Task: estimate the GGA-PBEsol result for Mg4NbBiN6 (space group No. 8).
Answer: wavenumber of the lowest-lying optical phonon at the Brillouin zone centre (negative if imaginary) 121.3 cm-1 and average electronic part of the relative permittivity 6.358

Task: estimate the PET-OMat-S (machine-learned potential) result for GaSi2Ge (space group No. 160).
Answer: wavenumber of the lowest-lying optical phonon at the Brillouin zone centre (negative if imaginary) 100.9 cm-1

Task: estimate the r²SCAN result for Hf5Zn (space group No. 189).
Answer: wavenumber of the lowest-lying optical phonon at the Brillouin zone centre (negative if imaginary) 69.51 cm-1

Task: estimate the MACE-MPA-0 (machine-learned potential) result for BaIr2Ru (space group No. 160) (keeping the BaIr2Ni lattice).
Answer: wavenumber of the lowest-lying optical phonon at the Brillouin zone centre (negative if imaginary) 32.33 cm-1

Task: estimate the SOGGA result for InAl4AsSb4 (space group No. 160) (uniaxial strain ∥ [11-20]: +1.5%).
Answer: wavenumber of the lowest-lying optical phonon at the Brillouin zone centre (negative if imaginary) 29.12 cm-1

Task: estimate the PET-MAD-S 1.6 (machine-learned potential) result for TiNbMoP3 (space group No. 146).
Answer: wavenumber of the lowest-lying optical phonon at the Brillouin zone centre (negative if imaginary) 193.8 cm-1

Task: estimate the PET-OMat-S (machine-learned potential) result for ordered Al0.8Ga0.2As (space group No. 44).
Answer: wavenumber of the lowest-lying optical phonon at the Brillouin zone centre (negative if imaginary) 68.95 cm-1

Q: What does r²SCAN give for NiAlPSe (space group No. 160)?
A: The wavenumber of the lowest-lying optical phonon at the Brillouin zone centre (negative if imaginary) is 79.41 cm-1.